ZnPt3Ca3 [Cmcm, no. 63] by r²SCAN => imaginary part of the dielectric constant due to interband transitions at 0.5 eV 48, imaginary part of the dielectric constant due to interband transitions at 0.75 eV 33, imaginary part of the dielectric constant due to interband transitions at 1 eV 36, imaginary part of the dielectric constant due to interband transitions at 1.25 eV 22, imaginary part of the dielectric constant due to interband transitions at 1.5 eV 14, imaginary part of the dielectric constant due to interband transitions at 2 eV 12
Ti4SiC2Sb [P-6m2, no. 187] by r²SCAN => imaginary part of the dielectric constant due to interband transitions at 0.5 eV 49, imaginary part of the dielectric constant due to interband transitions at 0.75 eV 36, imaginary part of the dielectric constant due to interband transitions at 1 eV 36, imaginary part of the dielectric constant due to interband transitions at 1.25 eV 21, imaginary part of the dielectric constant due to interband transitions at 1.5 eV 17, imaginary part of the dielectric constant due to interband transitions at 2 eV 17
Ga4Rh5Ta [P4/mmm, no. 123] by r²SCAN => imaginary part of the dielectric constant due to interband transitions at 3 eV 15, imaginary part of the dielectric constant due to interband transitions at 5 eV 7.1
Cu6PtRh [P4/mmm, no. 123] by r²SCAN => imaginary part of the dielectric constant due to interband transitions at 3 eV 12, imaginary part of the dielectric constant due to interband transitions at 5 eV 4.9
Zn3Rh4Zr [P4/mmm, no. 123] by r²SCAN => imaginary part of the dielectric constant due to interband transitions at 3 eV 18, imaginary part of the dielectric constant due to interband transitions at 5 eV 9.1
BiCu3 [P-3m1, no. 164] by r²SCAN+rVV10 => imaginary part of the dielectric constant due to interband transitions at 0.5 eV 69, imaginary part of the dielectric constant due to interband transitions at 0.75 eV 35, imaginary part of the dielectric constant due to interband transitions at 1 eV 32, imaginary part of the dielectric constant due to interband transitions at 1.25 eV 29, imaginary part of the dielectric constant due to interband transitions at 1.5 eV 29, imaginary part of the dielectric constant due to interband transitions at 2 eV 11
Sc4InSbN2 [P-6m2] by r²SCAN => imaginary part of the dielectric constant due to interband transitions at 3 eV 8.2, imaginary part of the dielectric constant due to interband transitions at 5 eV 7.4
Hg2K2Rb2O [C2/m, no. 12] by r²SCAN => imaginary part of the dielectric constant due to interband transitions at 0.5 eV 22, imaginary part of the dielectric constant due to interband transitions at 0.75 eV 9.7, imaginary part of the dielectric constant due to interband transitions at 1 eV 6.1, imaginary part of the dielectric constant due to interband transitions at 1.25 eV 3.8, imaginary part of the dielectric constant due to interband transitions at 1.5 eV 4.0, imaginary part of the dielectric constant due to interband transitions at 2 eV 3.7